According to DFT (r2SCAN), KTaF6 (space group Fm-3m) has a formation energy of -3.50 eV per atom.
According to DFT-PBE, N2 P1 (space group Pa-3, No. 205) has a formation energy of 0.78 eV per atom.
At the hybrid DFT (HSE06) level, AgSr2AuO4 (space group C2/m) shows a formation energy of -1.50 eV per atom.
At the DFT-PBE level, Cl4 Cu1 Rb2 (space group Cmce, No. 64) shows a formation energy of -1.39 eV per atom.
At the DFT (r2SCAN) level, BaSb2O4 (space group P21) shows a formation energy of -1.91 eV per atom.
At the DFT-PBEsol level, Ca4 La1 Sb1 Te4 (space group Immm, No. 71) shows a formation energy of -1.54 eV per atom.
According to r2SCAN+rVV10, Ag1 Bi1 Yb1 (space group P6_3mc, No. 186) has a formation energy of -0.61 eV per atom.
According to r2SCAN+U, B1 F5 Mg1 (space group Cmc2_1, No. 36) has a formation energy of -3.39 eV per atom.
At the r2SCAN+rVV10 level, Cs6 Fe4 O9 (space group R-3, No. 148) shows a formation energy of -1.74 eV per atom.
At the DFT-PBE level, YB3O6 (space group Ibam) shows a formation energy of -2.74 eV per atom.
At the r2SCANh level, B1 Li1 O2 (space group C2, No. 5) shows a formation energy of -2.52 eV per atom. In experiments on B1 Li1 O2 (P21/c), the formation enthalpy is -1032.2 kJ/mol (298.15 K).
According to DFT (r2SCAN), FeVMoO7 (space group P-1) has a formation energy of -2.12 eV per atom.
At the r2SCAN+rVV10 level, Rb2AgTaS4 (space group Fddd) shows a formation energy of -1.18 eV per atom.
According to HSEsol, Ba2 F1 Lu1 O3 (space group Pnma, No. 62) has a formation energy of -3.38 eV per atom.
At the DFT-PBE level, Pd9Al (space group Cmmm) shows a formation energy of -0.27 eV per atom.
At the DFT-PBE level, MgZrNi2Sb2 (space group P-4m2) shows a formation energy of -0.62 eV per atom.
At the r2SCANh level, K4ScCr2F12 (space group Fdd2) shows a formation energy of -3.36 eV per atom.
At the r2SCAN+rVV10 level, O12 Pb2 Th5 (space group C2/m, No. 12) (no spin) shows a formation energy of -3.53 eV per atom.
According to r2SCAN+rVV10, Mn2FeSe3 (space group P63/mcm) has a formation energy of -0.68 eV per atom.
At the r2SCAN+rVV10 level, ordered Ba0.5Sr0.5I2 (space group P2_12_12_1, No. 19) shows a formation energy of -2.00 eV per atom.
At the r2SCAN+rVV10 level, Ba2 Bi2 O2 Te3 (space group C2/m, No. 12) shows a formation energy of -1.58 eV per atom.
At the r2SCAN+U level, CaLu4CoO8 (space group Pmc21) shows a formation energy of -3.38 eV per atom.
According to DFT (r2SCAN), NaTe3 (space group P-3c1) has a formation energy of -0.47 eV per atom. When NaTe3 (P-3c1) is measured, the formation enthalpy is -210.6 kJ/mol.
According to DFT-PBE, Ba1 Mn1 S3 (space group P6_3/mmc, No. 194) has a formation energy of -1.22 eV per atom.
At the DFT (r2SCAN) level, Hf3Ta2O11 (space group P-1) shows a formation energy of -3.33 eV per atom.
At the DFT (r2SCAN) level, Li1 Na1 O4 Sc2 (space group Imma, No. 74) shows a formation energy of -3.14 eV per atom.
At the DFT (r2SCAN) level, Li2CaF4 (space group P4/nmm) shows a formation energy of -3.58 eV per atom.
According to DFT (r2SCAN), FeZnSb (space group F-43m) has a formation energy of 0.12 eV per atom.
At the DFT (r2SCAN) level, CaLa2Ni2 (space group R-3m) shows a formation energy of -0.19 eV per atom.
At the r2SCAN+U level, Mo1 Ni6 O8 (space group Fm-3m, No. 225) shows a formation energy of -1.29 eV per atom.
At the r2SCAN+D4 level, (SClF2)(AsF6) (space group P21) shows a formation energy of -1.92 eV per atom.
According to DFT (r2SCAN), yellow TlI has a formation energy of -0.76 eV per atom. In the lab, TlI (Cmcm) shows a formation enthalpy of -0.6416 eV/atom (298 K).